r2SCAN gives Y2Cu5Be2Al3 (C2/m) a mean formation energy of a set of vacancies of 1.74 eV. r2SCAN gives TiNb3Co4Ge4 (P-43m) a mean formation energy of a set of vacancies of 2.29 eV. r2SCAN gives TiNb2WMoTc2 (Pnma) a mean formation energy of a set of vacancies of 3.44 eV. r2SCAN predicts that VRu$_{3}$Ir$_{3}$ (P6$_{3}$/m) has a mean formation energy of a set of vacancies of 2.78 eV. r2SCAN predicts that Sc$_{3}$Cu$_{4}$Au (P4/mmm) has a mean formation energy of a set of vacancies of 1.23 eV. r2SCAN+rVV10 gives Sr2PtGe (Amm2) a mean formation energy of a set of vacancies of 1.19 eV. r2SCAN gives FeB-type YNi (Pnma) a mean formation energy of a set of vacancies of 1.67 eV. r2SCAN predicts that Al$_{5}$Ge (Cmmm) has a mean formation energy of a set of vacancies of 0.25 eV. r2SCAN predicts that Zr$_{3}$Mn$_{2}$Ge$_{3}$ (Cmcm) has a mean formation energy of a set of vacancies of 1.64 eV. r2SCAN gives PaRu$_{3}$ (Pm-3m) a mean formation energy of a set of vacancies of 1.73 eV. r2SCAN predicts that VMn (Pm-3m) has a mean formation energy of a set of vacancies of 2.87 eV. r2SCAN gives ScZrCu$_{2}$GeSi (I4mm) a mean formation energy of a set of vacancies of 2.09 eV. r2SCAN predicts that HfAl$_{2}$ (Fd-3m) has a mean formation energy of a set of vacancies of 1.58 eV. r2SCAN predicts that SrZnSi (P-6m2) has a mean formation energy of a set of vacancies of 1.86 eV. r2SCAN gives Hf3ReSi3 (Cmcm) a mean formation energy of a set of vacancies of 2.31 eV. r2SCAN predicts that Y$_{5}$In$_{4}$ (Pnma) has a mean formation energy of a set of vacancies of 1.32 eV. r2SCAN+rVV10 predicts that Ba$_{4}$Sb$_{3}$ (I-43d) has a mean formation energy of a set of vacancies of 0.17 eV. r2SCAN predicts that Sc$_{8}$Zr$_{4}$ReCo$_{2}$InSi$_{2}$ (Immm) has a mean formation energy of a set of vacancies of 2.34 eV. r2SCAN gives SmThGe2 (I41/amd) a mean formation energy of a set of vacancies of 2.34 eV. r2SCAN+rVV10 gives monoclinic RhBi$_{2}$ a mean formation energy of a set of vacancies of 2.11 eV. r2SCAN predicts that Sc2Ti3Ge4 (Pnma) has a mean formation energy of a set of vacancies of 2.07 eV. r2SCAN gives Zr$_{4}$TaGe$_{3}$ (I4/mcm) a mean formation energy of a set of vacancies of 2.20 eV. r2SCAN gives Ni$_{5}$Ge (Cmme) a mean formation energy of a set of vacancies of 0.92 eV. r2SCAN predicts that Ca$_{5}$La$_{5}$Ge$_{6}$ (Amm2) has a mean formation energy of a set of vacancies of 1.10 eV.